Within DFT-HSE06, As on Si's site next to Pt on Si's site in diamond cubic Si [Fd-3m] (charge -1, spin 1, about C3v symmetry, nucleus: Si with 4 Si at 2.36 Å, 7.69 Å from the atom with the most spin, mean of 6 alike) (remark: the ground state is unsure; sensitive to the k-mesh; rough, as it's sensitive to the k-mesh; the isotropic part lacks core polarization) is found to have an isotropic ²⁹Si hyperfine coupling a of -4.27 MHz and an axial ²⁹Si hyperfine coupling b (A∥ = a + 2b) of -0.80 MHz.